Within r²SCAN, InAu2MgSr (I-4m2, tetragonal) is found to have an average Sr Bader charge of 1.44 e, an average Mg Bader charge of 1.50 e, an average Au Bader charge of -1.52 e and an average In Bader charge of 0.08 e.
HgCl2·H2O (Cmc21, orthorhombic) was studied in r2SCAN+rVV10, where its hull distance equals 80 meV atom⁻¹, its atomization energy per atom equals 2.69 eV atom⁻¹, its volumetric mass density equals 4.48 g/cm³ and its E_form (SOC) equals -0.871 eV atom⁻¹.
Within r²SCAN, In4IrRhLa2 (Amm2, orthorhombic) is found to have a G of 28.0 GPa, a Young modulus of 75.8 GPa, a Poisson's ratio of 0.35, a volumetric mass density of 9.20 g/cm³, a bulk modulus of 85.4 GPa and a Ranganathan–Ostoja-Starzewski anisotropy index of 2.8.
Within HSE06, Ir3Co (P4/mmm, tetragonal) is found to have a calculated electronic band gap of 0.00 eV.
Within r2SCAN+rVV10, LiThBr4 (P2/m) is found to have a N(E_F) including spin-orbit coupling of 0.12 per eV per atom.
CuGeF5 (Immm, orthorhombic) was studied in r²SCAN, where its formation energy per atom equals -2.16 eV atom⁻¹.
C17H14ClIO2S (P-1) was studied in r2SCAN+rVV10, where its magnitude of e²qQ/h at the I site equals 1801 MHz, its highest-frequency I NQR line equals 540 MHz, its chlorine electric field gradient (V_zz) equals 34.7 ×10²¹ V/m², its asymmetry parameter η of the Cl EFG tensor equals 0.11, its magnitude of e²qQ/h at the Cl site equals 68.6 MHz and its highest-frequency Cl NQR line equals 34.4 MHz.
Within r2SCAN+rVV10, BaCuAsSe3 (P21/m) is found to have an average Ba Bader charge of 1.41 e, an average Cu Bader charge of 0.31 e, an average As Bader charge of 0.72 e and an average Se Bader charge of -0.81 e.